Simulation summary

We ran DFT (LDA) on HfTiPd$_2$Ni$_2$Al$_2$ in P$\bar{4}$m2, No. 115 (1:1 superlattice) and found that its near-Fermi-level density of states (DOS, window half-width ≈ 0.4 eV) is 0.651 states/eV per atom.

We ran DFT-r2SCAN on Sr2Au3Al4As in P-4m2 and found that its near-Fermi-level density of states (DOS, window half-width ≈ 0.4 eV) is 0.409 states/eV per atom.

We ran DFT-PBEsol on Mg$_4$RhNiAuAg in P3m1, No. 156 (3:3 superlattice) and found that its near-Fermi-level density of states (DOS, window half-width ≈ 0.4 eV) is 0.409 states/eV per atom.

When Mn$_2$Co$_2$SiGe in P$\bar{6}$m2, No. 187 (1:1 superlattice) is calculated with DFT-r2SCAN, the near-Fermi-level density of states (DOS, window half-width ≈ 0.4 eV) is 0.489 states/eV per atom, the spin polarization around the Fermi energy is -12.54 % and the maximum local spin moment is 3.496 Bohr magnetons.

We ran AM05 on Zr$_4$In$_2$AlGa in Cmmm, No. 65 (1:1 superlattice) and found that its near-Fermi-level density of states (DOS, window half-width ≈ 0.4 eV) is 0.702 states/eV per atom.

We ran DFT-r2SCAN on HfTi2AlN in Cmcm and found that its near-Fermi-level density of states (DOS, window half-width ≈ 0.4 eV) is 0.514 states/eV per atom.

When YNi$_2$Sb in P6$_3$/mmc, No. 194 is calculated with MS-PBEl, the near-Fermi-level density of states (DOS, window half-width ≈ 0.4 eV) is 0.622 states/eV per atom.

When LaPdGe$_2$ in Cmcm, No. 63 is calculated with DFT-PBEsol, the near-Fermi-level density of states (DOS, window half-width ≈ 0.4 eV) is 0.413 states/eV per atom.

We ran LDA (VWN) on KRuO$_3$ in Pm$\bar{3}$m, No. 221 and found that its near-Fermi-level density of states (DOS, window half-width ≈ 0.4 eV) is 0.746 states/eV per atom.

We ran DFT-PBEsol on In8TeSeS2 in Pmm2 (1 + 1 superlattice) (remark: doubtful) and found that its near-Fermi-level density of states (DOS, window half-width ≈ 0.4 eV) is 0.286 states/eV per atom.

When NbIr$_3$ in Pm$\bar{3}$m, No. 221 is calculated with DFT (LDA), the near-Fermi-level density of states (DOS, window half-width ≈ 0.4 eV) is 0.427 states/eV per atom.

When rock-salt HfN in Fm-3m is calculated with DFT-PBEsol, the near-Fermi-level density of states (DOS, window half-width ≈ 0.4 eV) is 0.298 states/eV per atom.

When Y$_2$AuMg in Fm$\bar{3}$m, No. 225 is calculated with DFT-HSE06, the near-Fermi-level density of states (DOS, window half-width ≈ 0.4 eV) is 0.547 states/eV per atom.

We ran DFT-PBEsol on rock salt mercury telluride and found that its near-Fermi-level density of states (DOS, window half-width ≈ 0.4 eV) is 0.529 states/eV per atom.

We ran DFT-r2SCAN on Mo$_2$W$_2$Ir$_2$PtAg in Pmm2, No. 25 (1:1 superlattice) and found that its near-Fermi-level density of states (DOS, window half-width ≈ 0.4 eV) is 0.539 states/eV per atom.

We ran DFT-HSE06 on Ti$_2$C (dititanium carbide) in P$\bar{3}$m1, No. 164 and found that its near-Fermi-level density of states (DOS, window half-width ≈ 0.4 eV) is 0.514 states/eV per atom.

We ran DFT-r2SCAN on BaCaAg$_4$Ge$_4$ in P4/nmm, No. 129 (2:2 superlattice) (remark: doubtful: the k-mesh, or the interpolation on it, may be too coarse) and found that its near-Fermi-level density of states (DOS, window half-width ≈ 0.4 eV) is 0.318 states/eV per atom.

When half-Heusler YbPdSb is calculated with DFT-r2SCAN (remark: doubtful), the near-Fermi-level density of states (DOS, window half-width ≈ 0.4 eV) is 5.468 states/eV per atom, the VRH Young's modulus is 92.40 GPa, the C$_{44}$ is 34.33 GPa, the transverse elastic wave velocity in the polycrystal is 1.936 km s⁻¹ and the θ$_D$ from the mean sound velocity is 224.6 K.

We ran vdW-DF2 on Ni4CuAgPb2 in Pmm2 (1 + 1 superlattice) and found that its near-Fermi-level density of states (DOS, window half-width ≈ 0.4 eV) is 0.617 states/eV per atom.

When LaRu$_2$AsSi in I4mm, No. 107 is calculated with r2SCAN+rVV10, the near-Fermi-level density of states (DOS, window half-width ≈ 0.4 eV) is 0.405 states/eV per atom.

When TaTi in P4/nmm (4 + 4 superlattice) is calculated with DFT (LDA), the near-Fermi-level density of states (DOS, window half-width ≈ 0.4 eV) is 1.623 states/eV per atom.

We ran MS-B86bl on VAgAu in C2/m, No. 12 (2:2 superlattice) and found that its near-Fermi-level density of states (DOS, window half-width ≈ 0.4 eV) is 0.609 states/eV per atom.

We ran DFT-HSE06 on Cu$_2$AuGaSe$_2$S$_2$ in Fmm2, No. 42 (1:1 superlattice) and found that its near-Fermi-level density of states (DOS, window half-width ≈ 0.4 eV) is 0.480 states/eV per atom.

When Sr$_2$HgSn in P4/mmm, No. 123 is calculated with DFT-HSE06, the near-Fermi-level density of states (DOS, window half-width ≈ 0.4 eV) is 0.314 states/eV per atom.

We ran DFT-PBEsol on Co$_6$Al$_5$Ge in Cmmm, No. 65 and found that its near-Fermi-level density of states (DOS, window half-width ≈ 0.4 eV) is 0.548 states/eV per atom, its spin polarization around the Fermi energy is 20.52 % and its maximum local spin moment is 0.288 Bohr magnetons.

We ran DFT-PBEsol on TaIr in P4/mmm, No. 123 and found that its near-Fermi-level density of states (DOS, window half-width ≈ 0.4 eV) is 0.741 states/eV per atom.

When HfZr$_2$AlN in Cmcm, No. 63 is calculated with DFT-PBEsol, the near-Fermi-level density of states (DOS, window half-width ≈ 0.4 eV) is 0.579 states/eV per atom.

We ran DFT-HSE06 on LaYIr$_2$AlGa$_2$ in Cm, No. 8 (2:2 superlattice) and found that its near-Fermi-level density of states (DOS, window half-width ≈ 0.4 eV) is 0.379 states/eV per atom.

When U$_2$SOTe$_2$ in P$\bar{4}$m2, No. 115 (1:1 superlattice) is calculated with DFT-PBEsol, the near-Fermi-level density of states (DOS, window half-width ≈ 0.4 eV) is 1.880 states/eV per atom, the spin polarization around the Fermi energy is 93.03 % and the maximum local spin moment is 2.013 Bohr magnetons.

We ran TASK on W2Rh4CuNi in P4/mmm (1 + 1 superlattice) and found that its near-Fermi-level density of states (DOS, window half-width ≈ 0.4 eV) is 0.610 states/eV per atom.

We ran DFT (LDA) on PtAg$_5$ in P4/mmm, No. 123 and found that its near-Fermi-level density of states (DOS, window half-width ≈ 0.4 eV) is 0.375 states/eV per atom.

When Mn$_2$Co$_4$AlGe in P4/mmm, No. 123 (1:1 superlattice) is calculated with WC, the near-Fermi-level density of states (DOS, window half-width ≈ 0.4 eV) is 0.470 states/eV per atom, the spin polarization around the Fermi energy is 74.75 %, the maximum local spin moment is 2.724 Bohr magnetons, the E$_{MCA}$ (positive: easy axis, negative: easy plane) is 0.003 meV per atom, the K$_{MCA}$ (> 0 for an easy axis) is 0.035 MJ/m³ and the orbital moment of the most magnetic element is 0.026 Bohr magnetons.